At the DFT (r2SCAN) level, the barium titanium vanadium sulfide Ba2TiVS6 (P-3m1) (remark: doubtful) shows a density of states within about 0.2 eV of the Fermi level of 0.219 states/eV per atom.
At the DFT (PBEsol) level, Sc3NSe3 (P-62m) shows a density of states within about 0.2 eV of the Fermi level of 0.068 states/eV per atom.
At the r²SCAN+rVV10 level, TiReS3Se (P3m1) shows a density of states within about 0.2 eV of the Fermi level of 0.595 states/eV per atom.
At the vdW-DF level, the Ti-Ta-Nb-Co compound Ti2Ta2NbCo5 (P4/mmm) (+1.5% (110) biaxial strain) shows a density of states within about 0.2 eV of the Fermi level of 1.262 states/eV per atom and a mean in-plane stress, positive in tension of 2.192 GPa.
At the LAK level, the palladium iridium germanide PdIr3Ge4 (Pm) shows a density of states within about 0.2 eV of the Fermi level of 0.296 states/eV per atom.
According to DFT (PBE), 4H-Ag (P6_3/mmc) (initial space group P63/mmc) has a density of states within about 0.2 eV of the Fermi level of 0.272 states/eV per atom and a mean Fermi velocity of 13.59 10⁵ m/s.
At the PBE+D3 level, the gallium nitride GaN (P-6m2) shows a density of states within about 0.2 eV of the Fermi level of 0.279 states/eV per atom, a mean Fermi velocity of 4.887 10⁵ m/s and an energy relative to the wurtzite structure of 928.3 meV/atom.
At the optB88-vdW level, RePBr (P-6m2) shows a density of states within about 0.2 eV of the Fermi level of 0.890 states/eV per atom.
At the SCAN level, the Ta-Ti-W-Al compound TaTi2W4Al (P4/mmm) shows a density of states within about 0.2 eV of the Fermi level of 1.103 states/eV per atom.
At the LAK level, TaTiSi2 (Cmmm) shows a density of states within about 0.2 eV of the Fermi level of 0.474 states/eV per atom and a mean Fermi velocity of 4.714 10⁵ m/s.
According to r²SCAN+rVV10, the potassium aluminum ruthenium oxide KAlRu2O6 (Imm2) (biaxially strained by +1% in the (001) plane, cell otherwise fixed) (remark: doubtful: the average over energy may be far from the value at the Fermi level itself, and can even change the other way) has a density of states within about 0.2 eV of the Fermi level of 0.593 states/eV per atom.
According to DFT (r2SCAN), LaNiLi (P-62m) (-3.6% uniaxial strain along [0001]) has a density of states within about 0.2 eV of the Fermi level of 0.601 states/eV per atom.
At the DFT (PBEsol) level, the Ni-Fe compound NiFe (P-6m2) (remark: doubtful) shows a density of states within about 0.2 eV of the Fermi level of 0.857 states/eV per atom.
At the DFT (PBE) level, the Ni-Mo compound NiMo (P4/mmm) shows a density of states within about 0.2 eV of the Fermi level of 1.098 states/eV per atom, a mean Fermi velocity of 3.905 10⁵ m/s, a shear modulus (Hill average) of 90.26 GPa and a Young's modulus (Hill average) of 240.2 GPa.
According to DFT (PBE), a sheet of Ga2Te2S has a density of states within about 0.2 eV of the Fermi level of 0.377 states/eV per atom.
According to DFT-LDA, the Na-Y-Bi compound NaYBi6 (P4/mmm) has a density of states within about 0.2 eV of the Fermi level of 0.484 states/eV per atom.
At the DFT (PBE) level, the sodium zirconium tungsten sulfide Na2ZrWS4 (P-6m2) shows a density of states within about 0.2 eV of the Fermi level of 0.725 states/eV per atom.
At the AM05 level, PtIrSi (Pm) shows a density of states within about 0.2 eV of the Fermi level of 0.578 states/eV per atom.
According to DFT-LDA, gamma′-TiNi3 (remark: doubtful: the average over energy may be far from the value at the Fermi level itself, and can even change the other way) has a density of states within about 0.2 eV of the Fermi level of 0.462 states/eV per atom and a mean Fermi velocity of 2.025 10⁵ m/s.
At the DFT (PBE) level, PtPdSi (F-43m) shows a density of states within about 0.2 eV of the Fermi level of 0.475 states/eV per atom and a mean Fermi velocity of 6.219 10⁵ m/s.
At the rSCAN level, the bismuth antimonide BiSb (P6_3mc) shows a density of states within about 0.2 eV of the Fermi level of 0.222 states/eV per atom, a mean Fermi velocity of 3.294 10⁵ m/s and an energy relative to the R3m structure of 142.8 meV/atom.
According to DFT (PBE), PdAg3Au2Sn2 (Pm) (on the lattice of PdAg3Cu2Sn2) has a density of states within about 0.2 eV of the Fermi level of 0.286 states/eV per atom.
According to DFT (PBEsol), the hafnium niobium nitride HfNbN2 (P4/mmm) has a density of states within about 0.2 eV of the Fermi level of 0.414 states/eV per atom and a mean Fermi velocity of 8.888 10⁵ m/s.
At the DFT (PBE) level, the zirconium titanium germanide ZrTiGe2 (P4/mmm) shows a density of states within about 0.2 eV of the Fermi level of 0.297 states/eV per atom, a shear modulus (Hill average) of 35.87 GPa, a Young's modulus (Hill average) of 96.87 GPa and an energy relative to the P-6m2 structure of 42.48 meV/atom.